Calculated properties

1. Ce4FeCo3Si4 (space group P-42m, #111): HSE06 calculated band gap 0.00 eV
2. anosovite-type tritantalum pentanitride: HSE06 calculated band gap 2.26 eV